Relaxed structures from a DFT study of a Si dangling bond (backed by two O and one Si) near the interface of SiO2 on Si0.75Ge0.25(110) strained to Si

They can include metastable forms and reference structures, such as a clean host or a free molecule. Learned potentials proposed many of the starting structures, and made any amorphous part.

A reaction's end (Ge24H9NO73Si128), relaxed in r2SCAN:
235
Lattice="10.8886 0 0 0 11.5491 0 -0.1192 0.8476 31.2664" pbc="T T T"
Si 1.503 0.32 0.631
Si 7.937 2.155 0.635
Si 1.5 4.086 0.557
Si 7.968 6.075 0.634
Si 1.472 7.89 0.623
Si 2.859 6.021 0.691
Si 2.731 9.876 0.698
Si 6.625 0.215 0.843
Si 2.902 2.203 0.782
Si 6.688 4.129 0.834
Si 6.713 8.033 0.841
Si 8.072 9.938 0.806
Si 0.005 0.298 2.506
Si 9.494 2.195 2.457
Si 0.014 4.114 2.46
Si 9.496 6.021 2.463
Ge 0.017 7.948 2.545
Si 9.537 9.921 2.62
Si 4.029 6.044 2.718
Si 3.989 9.9 2.691
Si 5.349 0.243 2.777
Si 4.051 2.179 2.791
Ge 5.407 4.12 2.808
Ge 5.397 7.992 2.792
Si 1.24 0.266 4.541
Si 8.16 2.188 4.465
Si 1.285 4.155 4.49
Si 8.203 6.041 4.494
Si 6.785 0.283 4.613
Ge 2.615 2.195 4.646
Si 2.666 6.043 4.604
Si 1.297 7.94 4.595
Ge 2.644 9.897 4.632
Ge 8.186 9.898 4.603
Si 6.859 4.126 4.657
Si 6.825 7.942 4.671
Si 10.852 0.241 6.508
Ge 9.467 2.165 6.478
Ge -0.02 4.146 6.493
Si 4.08 6.04 6.505
Si 9.498 6.085 6.466
Si -0.024 7.976 6.542
Si 5.458 0.253 6.557
Ge 4.078 2.204 6.591
Si 5.471 4.142 6.553
Si 5.434 7.967 6.57
Si 4.081 9.894 6.56
Si 9.513 9.886 6.58
Ge 8.126 6.059 8.426
Ge 1.346 0.264 8.469
Si 6.791 0.261 8.488
Si 2.703 2.217 8.531
Si 8.125 2.186 8.465
Si 1.335 4.104 8.477
Si 6.775 4.1 8.491
Ge 2.717 6.048 8.473
Si 1.337 7.993 8.473
Si 6.751 8.002 8.524
Si 2.738 9.87 8.499
Si 8.148 9.895 8.498
Si 9.489 2.185 10.39
Si -0.01 4.084 10.405
Si 4.078 6.084 10.429
Ge 9.544 6.06 10.404
Si 0.02 8.016 10.433
Si 9.515 9.897 10.415
Si -0.033 11.817 10.435
Ge 5.407 11.811 10.444
Si 4.015 2.2 10.465
Ge 5.418 4.123 10.457
Si 5.431 7.985 10.479
Si 4.036 9.86 10.468
Si 8.131 2.19 12.318
Si 1.325 4.101 12.344
Si 2.685 2.185 12.396
Si 6.784 4.095 12.412
Ge 2.681 6.067 12.352
Ge 8.137 6.053 12.393
Si 1.308 8.018 12.413
Si 6.746 7.992 12.437
Si 2.711 9.896 12.418
Ge 8.165 9.896 12.389
Si 1.349 11.803 12.355
Si 6.777 11.83 12.402
Ge 9.523 2.218 14.245
Si 4.067 2.17 14.306
Si 5.426 4.079 14.331
Si 0.008 4.154 14.283
Ge 4.1 6.072 14.334
Si 9.533 6.069 14.318
Ge 0.015 11.779 14.338
Si 5.424 11.817 14.328
Si -0.016 7.979 14.373
Si 5.435 8.035 14.404
Si 4.03 9.915 14.394
Si 9.492 9.858 14.376
Si 1.458 4.1 16.133
Ge 8.106 6.059 16.231
Si 2.776 2.167 16.255
Ge 8.193 2.199 16.255
Si 6.749 4.106 16.261
Si 2.711 6.05 16.255
Si 8.121 9.904 16.287
Si 1.351 11.848 16.323
Si 6.78 11.815 16.251
Ge 1.264 7.97 16.423
Si 6.712 8.024 16.399
Si 2.691 9.909 16.372
Si 0.181 4.184 18.04
Si 9.555 5.975 18.095
Si 4.122 2.183 18.202
Si 9.654 2.326 18.154
Si 5.444 4.117 18.223
Si 4.028 5.995 18.183
Si 9.467 9.924 18.203
Si -0.036 11.826 18.248
Si 5.466 11.803 18.195
Si 5.274 7.956 18.357
Si 10.749 7.958 18.429
Si 4.002 9.995 18.36
H 3.214 2.164 19.388
O 8.628 2.748 19.384
O 1.091 4.256 19.437
O 8.618 5.502 19.385
O 3.096 5.995 19.545
O 6.426 11.731 19.541
O 6.386 4.115 19.589
O 8.524 10.098 19.56
O 0.906 11.716 19.604
O 6.044 7.683 19.82
O 3.156 10.335 19.754
Si 7.965 4.125 19.927
Si 1.909 5.293 20.373
Si 1.785 10.727 20.535
Si 7.429 10.859 20.452
Si 0.262 7.924 20.892
O 1.041 9.361 20.901
O 0.958 6.434 20.981
H 9.675 7.962 21.04
Si 6.062 8.222 21.332
O 6.657 9.724 21.323
O 8.249 4.106 21.502
O 8.103 11.89 21.504
O 2.535 4.489 21.624
O 4.585 8.31 22.023
O 1.973 11.487 21.954
O 6.887 7.217 22.335
O 3.158 2.11 22.588
O 4.988 4.008 22.568
Si 3.393 3.705 22.706
Si 8.716 4.59 22.943
N 0.457 7.961 22.868
Si 7.728 0.847 22.986
O 6.617 2.011 22.994
O 9.124 6.17 23.021
Si 2.123 1.008 23.145
H 1.434 8.061 23.128
H 0.116 7.098 23.28
H -0.02 8.738 23.32
O 9.999 3.76 23.448
Si 8.014 7.262 23.504
O 0.751 1.724 23.641
Si 6.096 3.408 23.597
Si 4.427 8.393 23.631
O 9.069 1.308 23.739
O 8.38 8.848 23.678
O 7.062 11.188 23.798
O 7.387 4.352 23.854
O 3.145 9.294 24.022
Si 10.242 2.321 24.163
O 2.95 4.087 24.233
O 4.099 6.905 24.207
O 5.783 8.994 24.294
Si 7.223 9.738 24.432
O 2.727 11.807 24.458
O 5.336 3.255 25.031
O 0.809 10.068 24.965
Si 2.415 10.332 25.04
O 7.756 6.837 25.065
Si 3.894 3.806 25.53
Si 3.586 6.695 25.736
O 10.136 2.548 25.773
O 1.972 6.911 25.817
H 0.347 9.873 25.784
O 7.612 9.95 25.989
O 10.256 7.133 26.079
O 9.038 4.875 26.322
O 4.013 5.238 26.288
Si 8.772 6.467 26.28
O 3.238 2.7 26.488
H 6.592 12.243 26.495
O 4.312 7.847 26.587
O 2.918 10.101 26.561
Si 9.461 3.441 26.945
Si 0.771 7.047 26.893
Si 6.77 10.893 27.027
Si 4.072 9.261 27.332
O 5.358 10.193 27.28
O 8.139 2.785 27.623
O 8.136 7.052 27.639
O 1.375 1.341 27.785
O 0.971 8.388 27.769
Si 2.648 2.32 27.931
O 0.841 5.838 27.937
O 10.482 3.62 28.19
O 7.502 10.941 28.464
O 9.886 12.059 28.556
O 2.177 3.683 28.677
O 9.692 9.463 28.704
O 3.741 1.525 28.824
Si 0.786 4.499 28.824
O 7.406 4.952 28.911
O 3.813 8.843 28.875
Si 7.465 3.353 28.988
Si 7.426 6.551 28.998
Si 0.373 9.205 29.025
Si 0.56 12.152 28.966
O 5.935 2.857 29.071
O 5.912 7.133 29.075
O 1.13 10.637 29.1
Si 8.953 10.849 29.112
Si 4.8 2.086 29.911
Si 4.76 7.961 29.867
O 8.317 2.906 30.304
O 8.316 6.99 30.29
O 0.687 1.349 30.394
O 0.545 4.857 30.38
O 0.536 8.492 30.459
O 3.796 6.941 30.673
O 8.89 10.92 30.717
O 5.511 0.919 30.773
H 3.558 10.755 30.826
O 3.989 3.069 30.907
O 5.512 8.99 30.858
H 5.602 5.02 30.977

A reaction's end (Ge24H9NO73Si128), relaxed in r2SCAN:
235
Lattice="10.8886 0 0 0 11.5491 0 -0.1192 0.8476 31.2664" pbc="T T T"
Si 1.491 4.084 0.548
Si 1.487 0.312 0.612
Si 7.929 2.149 0.627
Si 7.958 6.069 0.634
Si 1.455 7.889 0.637
Si 2.848 6.021 0.687
Si 2.72 9.871 0.692
Si 6.622 0.209 0.849
Si 2.89 2.196 0.768
Si 6.681 4.123 0.835
Si 6.702 8.027 0.831
Si 8.064 9.929 0.806
Si 9.493 2.193 2.447
Si 0.003 0.295 2.5
Si 0.012 4.113 2.455
Si 9.494 6.021 2.46
Ge 0.016 7.946 2.563
Si 9.537 9.917 2.616
Si 4.024 6.044 2.713
Si 3.985 9.899 2.682
Si 5.343 0.243 2.779
Si 4.041 2.176 2.781
Ge 5.398 4.117 2.805
Ge 5.393 7.99 2.787
Si 1.242 0.267 4.533
Si 8.162 2.19 4.456
Si 1.288 4.156 4.483
Si 8.203 6.042 4.488
Si 6.787 0.285 4.609
Ge 2.615 2.196 4.64
Si 6.859 4.127 4.649
Si 2.67 6.044 4.604
Si 1.302 7.941 4.604
Ge 2.648 9.898 4.628
Ge 8.188 9.9 4.598
Si 6.826 7.944 4.662
Si 10.859 0.245 6.5
Ge 9.475 2.17 6.467
Si 5.479 4.145 6.548
Ge -0.013 4.151 6.486
Si 4.089 6.043 6.501
Si 9.505 6.089 6.457
Si -0.018 7.98 6.546
Si 5.466 0.257 6.553
Ge 4.085 2.208 6.58
Si 5.442 7.972 6.564
Si 4.089 9.899 6.554
Si 9.521 9.89 6.573
Ge 8.139 6.067 8.416
Ge 1.358 0.271 8.459
Si 6.806 0.269 8.479
Si 2.715 2.225 8.521
Si 8.14 2.193 8.456
Si 1.348 4.111 8.467
Si 6.79 4.106 8.482
Ge 2.73 6.054 8.47
Si 1.351 8 8.474
Si 6.764 8.01 8.515
Si 2.751 9.878 8.494
Si 8.161 9.901 8.491
Si 4.034 2.209 10.45
Si 9.507 2.195 10.38
Si 0.007 4.095 10.397
Ge 5.438 4.133 10.448
Si 4.1 6.095 10.42
Ge 9.563 6.072 10.39
Si 0.04 8.027 10.437
Si 9.533 9.905 10.407
Si -0.015 11.826 10.427
Ge 5.426 11.821 10.434
Si 5.451 7.996 10.471
Si 4.056 9.87 10.46
Si 8.152 2.204 12.307
Si 1.355 4.12 12.329
Ge 2.713 6.08 12.348
Si 1.375 11.813 12.34
Si 2.708 2.199 12.379
Si 6.806 4.111 12.401
Ge 8.16 6.069 12.377
Si 1.34 8.031 12.415
Si 6.763 8.003 12.433
Si 2.741 9.91 12.415
Ge 8.186 9.905 12.381
Si 6.799 11.841 12.388
Ge 9.574 2.24 14.211
Si 4.096 2.185 14.282
Si 5.456 4.093 14.323
Si 0.043 4.178 14.264
Ge 4.12 6.085 14.342
Si 9.563 6.09 14.295
Ge 0.043 11.79 14.321
Si 5.455 11.836 14.317
Si 0.018 7.995 14.376
Si 5.456 8.047 14.404
Si 4.058 9.93 14.397
Si 9.522 9.868 14.362
Si 1.478 4.104 16.123
Si 2.804 2.18 16.223
Ge 8.284 2.231 16.232
Si 6.804 4.113 16.238
Ge 8.121 6.09 16.19
Si 6.868 11.869 16.199
Si 2.728 6.051 16.269
Si 8.136 9.918 16.258
Si 1.385 11.861 16.299
Ge 1.299 7.99 16.44
Si 6.719 8.046 16.409
Si 2.73 9.936 16.389
Si 0.215 4.176 18.041
Si 4.16 2.203 18.148
Si 9.551 5.92 18.053
Si 5.58 11.88 18.128
Si 9.709 2.301 18.171
Si 5.491 4.117 18.185
Si 4.07 5.987 18.177
Si 9.452 9.981 18.186
Si 0.032 11.806 18.236
Si 4.123 10.104 18.32
Si 5.256 7.983 18.372
Si 10.653 7.965 18.374
H 3.273 2.181 19.348
O 8.602 5.399 19.303
O 8.66 2.672 19.395
O 1.085 4.311 19.448
O 8.547 10.196 19.549
O 6.46 11.799 19.524
O 6.394 4.031 19.574
O 3.201 5.891 19.573
O 0.96 11.596 19.585
O 3.465 10.754 19.717
Si 7.971 4.045 19.918
O 5.947 7.657 19.851
H 8.255 7.449 20.123
Si 1.963 5.285 20.399
H 8.679 7.911 20.52
O 1.74 9.171 20.522
Si 2.027 10.753 20.469
Si 7.418 10.893 20.454
Si 0.603 8.024 20.586
O 1.107 6.525 20.97
O 6.631 9.729 21.266
Si 6.008 8.236 21.353
O 8.256 4.095 21.486
O 8.079 11.883 21.549
O 2.469 4.432 21.66
N 10.464 8.453 21.851
O 4.531 8.357 22.025
O 1.935 11.398 21.951
H 10.363 9.393 22.195
O 6.796 7.228 22.38
O 3.092 2.043 22.594
O 4.918 3.963 22.574
H 10.32 7.758 22.562
Si 3.331 3.638 22.735
Si 8.678 4.591 22.941
Si 7.669 0.834 23.027
O 6.565 2.001 22.996
O 9.056 6.176 23.013
Si 2.046 0.943 23.146
O 9.942 3.747 23.465
Si 7.946 7.255 23.531
O 0.664 1.681 23.574
Si 6.045 3.397 23.601
Si 4.343 8.386 23.633
O 8.285 8.842 23.73
O 8.99 1.303 23.803
O 7.33 4.356 23.823
O 6.98 11.177 23.818
O 3.059 9.258 24.032
Si 10.194 2.304 24.169
O 4.067 6.884 24.205
O 2.896 4.016 24.26
O 5.689 8.998 24.313
Si 7.126 9.73 24.469
O 2.592 11.761 24.488
O 0.675 10.1 24.929
O 5.308 3.255 25.046
Si 2.283 10.265 25.033
O 7.726 6.801 25.089
H 0.23 9.273 25.129
Si 3.86 3.786 25.553
Si 3.559 6.694 25.737
O 10.144 2.539 25.781
O 1.952 6.935 25.839
O 7.508 9.943 26.024
O 10.24 7.15 26.092
O 9.055 4.867 26.338
O 3.964 5.229 26.289
Si 8.766 6.456 26.289
O 3.236 2.675 26.526
H 6.559 12.266 26.547
O 4.304 7.84 26.59
O 2.806 10.025 26.553
Si 0.751 7.018 26.915
Si 9.455 3.423 26.952
Si 6.69 10.902 27.06
Si 4.005 9.253 27.322
O 5.245 10.256 27.282
O 8.114 2.779 27.609
O 8.13 7.034 27.651
O 1.354 1.303 27.792
O 0.817 5.752 27.888
O 0.949 8.302 27.864
Si 2.626 2.278 27.954
O 10.453 3.565 28.222
O 7.44 10.908 28.491
O 9.843 12.033 28.547
O 2.152 3.633 28.715
O 9.643 9.433 28.716
Si 0.763 4.455 28.83
O 3.716 1.483 28.854
O 7.368 4.937 28.911
O 3.785 8.828 28.873
Si 7.44 3.337 28.977
Si 7.408 6.535 28.999
Si 0.518 12.12 28.96
O 5.916 2.825 29.06
O 5.9 7.13 29.077
Si 0.32 9.177 29.053
O 1.083 10.606 29.119
Si 8.909 10.825 29.106
Si 4.788 2.062 29.916
Si 4.743 7.959 29.859
O 8.295 2.896 30.295
O 8.304 6.965 30.292
O 0.648 1.326 30.389
O 0.529 4.861 30.377
O 0.463 8.5 30.512
O 3.788 6.936 30.677
O 8.87 10.916 30.714
O 5.504 0.904 30.786
H 3.547 10.74 30.82
O 3.992 3.06 30.91
O 5.497 8.986 30.854
H 5.594 5.018 30.979

A reaction's end (Ge24H9NO73Si128), relaxed in r2SCAN:
235
Lattice="10.8886 0 0 0 11.5491 0 -0.1192 0.8476 31.2664" pbc="T T T"
Si 1.508 4.092 0.537
Si 1.491 0.322 0.615
Si 7.937 2.156 0.618
Si 7.973 6.071 0.629
Si 2.859 6.036 0.674
Si 1.459 7.899 0.665
Si 2.723 9.88 0.705
Si 6.634 0.211 0.843
Si 2.904 2.199 0.76
Si 6.684 4.129 0.829
Si 8.08 9.933 0.809
Si 6.723 8.03 0.851
Si 9.492 2.198 2.448
Si 0.004 0.301 2.504
Si 0.02 4.114 2.45
Si 9.496 6.018 2.465
Ge 0.013 7.946 2.58
Si 9.541 9.922 2.624
Si 4.025 6.043 2.708
Si 3.987 9.902 2.692
Si 5.346 0.245 2.773
Si 4.042 2.178 2.78
Ge 5.401 4.118 2.803
Ge 5.393 7.99 2.793
Si 1.234 0.266 4.542
Si 8.155 2.188 4.46
Si 1.28 4.153 4.487
Si 8.195 6.037 4.493
Si 6.778 0.285 4.612
Ge 2.61 2.194 4.641
Si 2.663 6.04 4.601
Si 1.295 7.938 4.616
Ge 2.64 9.897 4.634
Ge 8.178 9.899 4.602
Si 6.849 4.123 4.656
Si 6.818 7.94 4.673
Si 10.842 0.239 6.507
Ge 9.456 2.163 6.478
Ge 10.859 4.144 6.491
Si 4.072 6.035 6.505
Si 9.487 6.081 6.467
Si 5.449 0.251 6.556
Ge 4.067 2.201 6.591
Si 5.461 4.137 6.554
Si 5.425 7.965 6.571
Si 10.853 7.973 6.552
Si 4.072 9.892 6.564
Si 9.502 9.884 6.582
Ge 8.112 6.054 8.426
Ge 1.331 0.26 8.472
Si 6.777 0.258 8.488
Si 2.688 2.213 8.531
Si 8.113 2.182 8.467
Si 1.321 4.099 8.479
Si 6.762 4.095 8.494
Ge 2.704 6.043 8.474
Si 1.324 7.988 8.481
Si 6.736 7.998 8.528
Si 2.725 9.867 8.502
Si 8.133 9.891 8.501
Si 9.473 2.179 10.396
Si -0.028 4.078 10.408
Si 4.059 6.077 10.433
Ge 9.527 6.054 10.406
Si 0.002 8.01 10.436
Si 9.498 9.891 10.421
Ge 5.389 11.807 10.443
Si 10.839 11.811 10.439
Si 3.994 2.193 10.468
Ge 5.4 4.116 10.46
Si 5.413 7.979 10.482
Si 4.018 9.855 10.473
Si 8.114 2.183 12.325
Si 2.661 2.179 12.399
Si 1.299 4.093 12.353
Si 6.763 4.086 12.416
Ge 8.115 6.045 12.392
Ge 2.658 6.056 12.357
Si 1.288 8.011 12.414
Si 6.724 7.984 12.441
Si 2.69 9.89 12.425
Ge 8.144 9.889 12.396
Si 1.325 11.796 12.364
Si 6.757 11.824 12.4
Si 4.041 2.162 14.308
Ge 9.496 2.208 14.261
Si -0.018 4.146 14.295
Si 5.407 4.066 14.336
Ge 4.079 6.059 14.339
Si 9.502 6.058 14.322
Si 5.398 11.81 14.319
Si -0.051 7.971 14.362
Si 5.409 8.024 14.404
Si 4.008 9.907 14.402
Si 9.462 9.855 14.392
Ge -0.008 11.773 14.352
Si 1.435 4.091 16.144
Ge 8.063 6.048 16.229
Si 2.753 2.16 16.26
Ge 8.169 2.178 16.277
Si 6.722 4.086 16.275
Si 2.706 6.028 16.273
Si 8.054 9.891 16.287
Si 1.332 11.837 16.333
Si 6.728 11.811 16.252
Ge 1.28 7.966 16.372
Si 6.654 8.01 16.416
Si 2.687 9.913 16.395
Si 0.176 4.148 18.066
Si 9.517 5.917 18.084
Si 4.084 2.183 18.213
Si 9.638 2.298 18.18
Si 5.424 4.104 18.243
Si 4.013 5.988 18.216
Si 9.396 9.96 18.198
Si 5.397 11.788 18.188
Si 10.655 7.956 18.281
Si -0.038 11.795 18.271
Si 5.226 7.972 18.394
Si 3.909 10.009 18.449
H 3.168 2.163 19.392
O 8.627 2.735 19.416
O 8.596 5.486 19.391
O 1.073 4.207 19.471
O 6.402 11.738 19.501
O 6.374 4.088 19.603
O 3.06 5.955 19.562
O 8.526 10.136 19.611
O 0.844 11.576 19.631
O 6.079 7.692 19.807
O 3.054 10.408 19.775
Si 7.95 4.109 19.956
Si 1.904 5.231 20.417
Si 0.398 7.84 20.532
Si 7.368 10.889 20.455
Si 1.644 10.624 20.719
O 0.926 6.374 21.002
O 1.439 8.999 20.953
H 9.998 8.044 21.242
Si 6.099 8.207 21.332
O 6.622 9.743 21.32
H 9.954 10.191 21.424
O 8.239 4.114 21.526
O 8.003 11.949 21.504
O 2.546 4.44 21.661
N 10.715 10.727 21.823
H 10.375 11.678 21.906
O 4.63 8.217 22.025
O 2.218 11.485 21.984
O 7.009 7.244 22.292
O 5.016 4.065 22.632
O 3.242 2.129 22.726
Si 3.427 3.73 22.784
H -0.025 10.377 22.769
Si 8.764 4.613 22.949
Si 7.698 0.872 23.021
O 9.21 6.178 23
O 6.609 2.045 23.098
Si 2.203 0.993 23.195
O 10.035 3.743 23.419
Si 8.127 7.293 23.478
O 0.768 1.685 23.586
Si 4.468 8.351 23.629
O 9.1 1.297 23.686
Si 6.126 3.471 23.668
O 8.453 8.889 23.662
O 7.077 11.188 23.823
O 7.445 4.386 23.887
O 3.245 9.305 24.03
Si 10.274 2.31 24.137
O 4.147 6.88 24.249
O 5.854 8.939 24.247
O 2.97 4.144 24.295
Si 7.259 9.723 24.428
O 2.691 11.792 24.551
O 0.801 10.048 24.796
O 7.855 6.872 25.042
Si 2.401 10.271 25.013
O 5.369 3.344 25.105
H 0.372 9.233 25.071
Si 3.906 3.851 25.597
O 10.146 2.541 25.747
Si 3.628 6.729 25.78
O 2.025 7 25.868
O 7.603 9.918 25.997
O 10.311 7.186 26.127
O 9.117 4.899 26.321
Si 8.834 6.492 26.28
O 4.003 5.272 26.376
H 6.714 0.721 26.487
O 3.251 2.712 26.519
O 4.398 7.879 26.602
O 2.828 10.01 26.556
Si 9.487 3.443 26.927
Si 0.821 7.038 26.944
Si 6.774 10.904 27.004
O 5.291 10.325 27.174
Si 4.075 9.298 27.308
O 8.144 2.812 27.593
O 8.151 7.042 27.632
O 1.381 1.303 27.789
Si 2.655 2.28 27.946
O 0.893 5.741 27.872
O 1.011 8.296 27.926
O 10.495 3.57 28.191
O 7.47 10.883 28.464
O 9.864 12.033 28.543
O 2.182 3.619 28.734
O 9.678 9.433 28.71
O 3.754 1.481 28.829
Si 0.8 4.452 28.821
O 7.383 4.954 28.905
O 3.87 8.908 28.866
Si 7.465 3.355 28.967
Si 7.434 6.553 28.989
Si 0.538 12.128 28.962
O 5.944 2.832 29.053
O 5.929 7.155 29.08
Si 0.348 9.186 29.081
O 1.106 10.618 29.137
Si 8.932 10.82 29.1
Si 4.815 2.06 29.904
Si 4.777 7.994 29.859
O 8.316 2.913 30.288
O 8.326 6.976 30.288
O 0.658 1.34 30.388
O 0.544 4.867 30.364
O 0.455 8.523 30.547
O 3.787 6.984 30.651
O 8.874 10.912 30.706
O 5.531 0.898 30.77
H 3.551 10.741 30.833
O 4.01 3.044 30.906
O 5.526 9.003 30.871
H 5.592 5.029 30.976

A reaction's end (Ge24H9NO73Si128), relaxed in r2SCAN:
235
Lattice="10.8886 0 0 0 11.5491 0 -0.1192 0.8476 31.2664" pbc="T T T"
Si 1.487 0.323 0.623
Si 7.929 2.157 0.634
Si 1.496 4.092 0.554
Si 7.964 6.077 0.631
Si 2.852 6.034 0.679
Si 1.455 7.899 0.651
Si 2.719 9.881 0.7
Si 2.893 2.203 0.776
Si 6.681 4.132 0.835
Si 6.707 8.033 0.84
Si 8.067 9.935 0.811
Si 6.624 0.214 0.854
Si 0.001 0.302 2.508
Si 9.492 2.2 2.455
Si 0.013 4.119 2.462
Si 9.492 6.025 2.464
Ge 0.013 7.951 2.571
Si 9.536 9.924 2.622
Si 4.023 6.047 2.71
Si 3.984 9.904 2.689
Si 5.342 0.247 2.783
Si 4.042 2.182 2.788
Ge 5.399 4.122 2.807
Ge 5.39 7.994 2.791
Si 1.237 0.27 4.541
Si 8.158 2.193 4.463
Si 1.282 4.159 4.491
Si 8.198 6.044 4.492
Si 6.782 0.289 4.615
Ge 2.61 2.199 4.645
Si 2.665 6.046 4.602
Si 1.297 7.943 4.607
Ge 2.642 9.901 4.632
Ge 8.181 9.903 4.601
Si 6.854 4.129 4.654
Si 6.821 7.946 4.668
Si 10.85 0.245 6.507
Ge 9.465 2.17 6.476
Ge -0.023 4.151 6.493
Si 4.08 6.043 6.501
Si 9.495 6.088 6.462
Si 10.861 7.98 6.544
Si 5.456 0.259 6.557
Ge 4.075 2.209 6.588
Si 5.469 4.144 6.551
Si 5.433 7.972 6.567
Si 4.081 9.899 6.557
Si 9.51 9.89 6.576
Ge 8.124 6.063 8.421
Ge 1.346 0.269 8.466
Si 6.791 0.268 8.485
Si 2.702 2.222 8.527
Si 8.127 2.191 8.465
Si 1.335 4.109 8.475
Si 6.776 4.103 8.486
Ge 2.718 6.051 8.469
Si 1.339 7.997 8.467
Si 6.749 8.007 8.52
Si 2.739 9.876 8.496
Si 8.146 9.9 8.493
Si 9.493 2.189 10.39
Si -0.009 4.089 10.404
Si 4.08 6.087 10.424
Ge 9.546 6.065 10.395
Si 0.02 8.022 10.419
Si 9.517 9.903 10.406
Si -0.03 11.822 10.434
Ge 5.408 11.819 10.441
Si 4.014 2.205 10.459
Ge 5.42 4.126 10.45
Si 5.432 7.989 10.475
Si 4.039 9.866 10.463
Si 8.14 2.195 12.321
Si 1.323 4.105 12.344
Ge 2.683 6.067 12.348
Si 2.684 2.191 12.389
Si 6.789 4.097 12.402
Ge 8.139 6.057 12.383
Si 1.315 8.023 12.388
Si 6.749 7.996 12.431
Si 2.715 9.903 12.414
Ge 8.166 9.904 12.377
Si 1.351 11.808 12.355
Si 6.781 11.839 12.396
Si 4.066 2.177 14.296
Ge 9.527 2.219 14.256
Si 5.435 4.078 14.319
Si 0.011 4.158 14.287
Ge 4.109 6.071 14.327
Si 9.535 6.07 14.307
Si -0.021 7.986 14.328
Ge 0.025 11.785 14.345
Si 5.429 11.832 14.32
Si 5.437 8.036 14.395
Si 4.044 9.926 14.385
Si 9.493 9.871 14.361
Si 1.462 4.109 16.138
Si 2.782 2.179 16.248
Si 6.756 4.095 16.25
Ge 8.097 6.057 16.211
Si 8.088 9.914 16.248
Ge 8.212 2.195 16.28
Si 2.733 6.046 16.257
Ge 1.313 7.985 16.325
Si 6.763 11.832 16.257
Si 1.366 11.855 16.333
Si 6.706 8.021 16.393
Si 2.723 9.927 16.37
Si 0.208 4.192 18.061
Si 9.551 5.951 18.064
Si 4.112 2.198 18.2
Si 9.678 2.335 18.192
Si 5.458 4.116 18.209
Si 4.047 5.993 18.192
Si 10.703 7.997 18.223
Si 9.421 9.993 18.151
Si 5.441 11.814 18.206
Si -0.015 11.824 18.265
Si 5.303 7.946 18.374
Si 4.012 9.975 18.381
H 3.195 2.189 19.379
O 8.666 2.771 19.425
O 8.649 5.52 19.395
O 1.088 4.304 19.468
O 8.496 10.179 19.519
O 6.411 4.127 19.562
O 3.14 5.966 19.566
O 0.867 11.585 19.637
O 6.391 11.784 19.558
O 6.107 7.66 19.811
O 3.144 10.277 19.764
Si 7.977 4.144 19.954
Si 1.933 5.319 20.413
Si 0.323 7.925 20.485
Si 7.394 10.901 20.456
Si 1.79 10.649 20.589
O 1.007 6.527 20.949
H 9.059 7.193 20.86
H 9.157 8.832 20.964
O 1.093 9.251 21.003
N 9.641 7.967 21.158
Si 6.116 8.19 21.338
O 6.656 9.717 21.282
O 8.203 4.163 21.527
O 8.076 11.893 21.53
O 2.506 4.521 21.683
O 4.641 8.214 22.017
O 1.985 11.452 21.966
O 7.017 7.228 22.305
O 3.086 2.11 22.603
O 4.953 3.975 22.6
Si 3.354 3.696 22.756
Si 7.688 0.809 23.033
O 6.605 1.998 23.019
Si 8.699 4.56 22.995
O 9.188 6.1 23.101
Si 2.097 0.969 23.177
O 9.944 3.646 23.431
H 0.466 7.342 23.502
Si 8.15 7.293 23.491
H 1.125 7.68 23.484
Si 6.07 3.387 23.632
Si 4.446 8.328 23.625
O 0.706 1.645 23.659
O 8.421 8.892 23.703
O 9.025 1.213 23.819
O 6.977 11.146 23.793
O 7.359 4.331 23.892
O 3.197 9.271 23.981
Si 10.204 2.241 24.196
O 4.109 6.856 24.23
O 2.927 4.069 24.283
O 5.813 8.91 24.277
Si 7.215 9.708 24.45
O 2.721 11.777 24.481
H 0.406 9.244 24.586
O 0.791 10.083 24.849
Si 2.391 10.266 24.979
O 5.312 3.224 25.062
O 7.828 6.873 25.055
Si 3.882 3.794 25.575
O 10.123 2.523 25.796
Si 3.624 6.691 25.774
O 2.025 6.944 25.9
O 7.572 9.945 26.007
O 10.295 7.145 26.13
O 9.066 4.878 26.327
O 4.029 5.225 26.328
Si 8.811 6.477 26.283
H 6.645 0.73 26.515
O 3.223 2.692 26.535
O 2.861 10.011 26.513
O 4.392 7.847 26.591
Si 0.802 7.04 26.948
Si 9.456 3.438 26.954
Si 6.746 10.913 27.028
O 5.289 10.288 27.227
Si 4.065 9.268 27.298
O 8.118 2.798 27.62
O 8.141 7.036 27.641
O 1.358 1.311 27.804
O 0.86 5.772 27.925
O 0.998 8.318 27.901
Si 2.629 2.287 27.966
O 10.463 3.588 28.217
O 7.458 10.906 28.479
O 9.85 12.043 28.559
O 2.157 3.632 28.742
O 9.664 9.439 28.719
Si 0.772 4.465 28.843
O 3.726 1.491 28.856
O 7.379 4.951 28.93
O 3.835 8.867 28.854
Si 7.447 3.352 28.988
Si 7.426 6.55 28.996
Si 0.522 12.133 28.975
O 5.922 2.841 29.074
O 5.918 7.145 29.086
Si 0.338 9.191 29.069
O 1.094 10.624 29.147
Si 8.921 10.826 29.108
Si 4.795 2.068 29.922
Si 4.759 7.981 29.854
O 8.301 2.903 30.305
O 8.318 6.982 30.293
O 0.646 1.344 30.402
O 0.521 4.856 30.394
O 0.458 8.517 30.532
O 3.782 6.967 30.661
O 8.868 10.915 30.716
O 5.511 0.908 30.789
H 3.547 10.747 30.829
O 3.997 3.059 30.923
O 5.504 9 30.864
H 5.587 5.027 30.985
